Simulation summary

Ti2AlC (space group P63/mmc, no. 194), interstitial Cu (Cu_i) diffusion by r2SCAN meta-GGA (remark: not checked against measurements) → migration barrier within the (001) plane 0.64 eV, Em (3D), upper bound 6.74 eV, E_sol of Cu at the highest saddle point (μ_Cu = E_bulk) 0.90 eV